Calculations on tetragonal Nb<sub>3</sub>Ru<sub>2</sub>Cu (P4/mmm, #123) with OFR2 (remark: doubtful: it includes the strain energy of another functional's geometry) yield a heat of formation of -0.07 eV/atom.
Calculations on trigonal BaCaCu<sub>2</sub>P<sub>2</sub> (P-3m1, #164) with r2SCAN yield a heat of formation of -0.94 eV/atom.
With rSCAN, we obtain for cubic TiV<sub>2</sub>Ir (F-43m, #216) (remark: doubtful: it includes the strain energy of another functional's geometry) a heat of formation of -0.53 eV/atom.
Calculations on cubic MnZn<sub>3</sub>O<sub>4</sub> (P-43m, #215) with LDA yield a heat of formation of -1.58 eV/atom.
Calculations on tetragonal LaPdGeO (P4/nmm, #129) with rev-vdW-DF2 yield a heat of formation of -1.59 eV/atom.
Calculations on trigonal Mo<sub>2</sub>Sn<sub>2</sub>PtS<sub>10</sub> (P-3m1, #164) with LAK (remark: doubtful: it includes the strain energy of another functional's geometry) yield a heat of formation of -0.50 eV/atom.
Calculations on Sc5GaN6 (P2/m) with PBEsol yield a heat of formation of -1.74 eV/atom.
Calculations on MgNiPdAl (I4/mmm) with HSE06 yield a heat of formation of -0.71 eV/atom.
Calculations on Cs2Rb2OIBr (I4mm) with mBEEF yield a heat of formation of -1.63 eV/atom.
With r2SCAN+rVV10, we obtain for trigonal PbCd<sub>2</sub>SeTe<sub>2</sub> (P3m1, #156) a heat of formation of -0.50 eV/atom.
Calculations on orthorhombic Cu<sub>5</sub>Al<sub>3</sub> (Cmmm, #65) with PBEsol yield a heat of formation of -0.21 eV/atom.
With r2SCAN+rVV10, we obtain for tetragonal ordered Mg<sub>0.75</sub>Cd<sub>0.25</sub>O (P4/mmm, #123) (remark: doubtful: it includes the strain energy of another functional's geometry) a heat of formation of -2.54 eV/atom.
With LDA, we obtain for MnPdCuGe2 (I-4m2) a heat of formation of 0.15 eV/atom.
With HSE06, we obtain for trigonal RaCd<sub>2</sub>P<sub>2</sub> (P-3m1, #164) a heat of formation of -0.64 eV/atom.
Calculations on tetragonal LaTaAs (P4/nmm, #129) with MS-PBEl yield a heat of formation of -0.76 eV/atom.
Calculations on tetragonal Au<sub>2</sub>Bi<sub>2</sub>O<sub>2</sub>SSe (P4mm, #99) with vdW-DF2 yield a heat of formation of -0.62 eV/atom.
With PBEsol, we obtain for monoclinic NbPt<sub>2</sub>Se<sub>4</sub>Te<sub>2</sub> (C2/m, #12) (remark: doubtful: it includes the strain energy of another functional's geometry) a heat of formation of -0.26 eV/atom.
With HSE06, we obtain for monoclinic ZnCdOS (Cc, #9) a heat of formation of -1.03 eV/atom.
With WC, we obtain for In2AsSb (Pmn21) (remark: doubtful: it includes the strain energy of another functional's geometry) a heat of formation of -0.13 eV/atom.
Calculations on Ba3Lu2Se6 (I4/mmm) with r2SCAN-L yield a heat of formation of -2.10 eV/atom.
With r2SCAN+rVV10, we obtain for hexagonal TiPdSi (P-6m2, #187) a heat of formation of -0.77 eV/atom.
Calculations on tetragonal MgLaPd<sub>2</sub>Al (I-4m2, #119) with PBEsol yield a heat of formation of -0.70 eV/atom.
With HSE06, we obtain for monoclinic Rb<sub>5</sub>HBr<sub>3</sub>F (Cm, #8) a heat of formation of -1.70 eV/atom.
Calculations on orthorhombic ZnCd<sub>3</sub>SeTe<sub>3</sub> (Pmm2, #25) with MS-PBEl yield a heat of formation of -0.47 eV/atom.